Computed values

r²SCAN gives V5B6 (space group Cmmm) a K0 of 291 GPa.
r²SCAN gives Mg3GaN (space group Pm-3m) a K0 of 81 GPa.
r2SCAN+rVV10 predicts that HgCd2Te3 (space group Cmc2_1) has a K0 of 42 GPa.
r²SCAN predicts that Zr3Rh4Al8 (space group Fm-3m) has a K0 of 160 GPa.
r²SCAN gives La2AgAl6Si4 (space group R-3m) a K0 of 82 GPa.
r2SCAN+rVV10 predicts that V5Te8 (space group C2/m) has a K0 of 54 GPa.
r²SCAN predicts that TiFeRuGe (space group F-43m) has a K0 of 237 GPa.
r²SCAN gives LaY2Ni6 (space group P6/mmm) a K0 of 104 GPa.
r²SCAN gives CuO (cupric oxide) (space group I4/m) a K0 of 99 GPa.
r²SCAN predicts that Ti6NbSb (space group Amm2) has a K0 of 114 GPa.
r²SCAN gives YRu2Zn2C (space group P4/mmm) a K0 of 172 GPa.
r²SCAN gives Mg2RuIn (space group Imm2) a K0 of 88 GPa.
r²SCAN gives TaMoPd4 (space group Pmmm) a K0 of 233 GPa.
r2SCAN+U predicts that Mn6(PO4)4·H2O (space group Cc) has a K0 of 104 GPa.
r²SCAN predicts that Ti4VCo3 (space group Pmmm) has a K0 of 141 GPa.
r²SCAN predicts that Ca5Au4Zn (space group P4/mmm) has a K0 of 51 GPa.